{"formula": "NbPt2", "sg": "Fmmm", "xc": "GGA-PBEsol", "DOS within ~0.4 eV of EF [states/eV per atom]": 0.474}
{"formula": "Pb₃S₂I₂", "case": "slab model of the (110) surface, about 12 Å thick (on the ordered crystal's own axes)", "xc": "GGA-PBEsol", "CBM depth below vacuum [eV]": 3.71}